First-principles data

DFT-r2SCAN gives Ni2Pd4Pt3 (Cmmm) a density of 14.69 g/cm³, an energy above the convex hull of competing phases of 0 meV atom⁻¹, a cohesive energy (E_coh) of 4.84 eV per atom and a total DOS at the Fermi energy of 0.78 per eV per atom.